Simulation summary

NaTiSi2O6 in P-1 by r²SCAN+U → magnetization M 0.0 Bohr magnetons per atom
KGdP4O12 in #15 by DFT-r2SCAN → magnetization M 0.4 Bohr magnetons per atom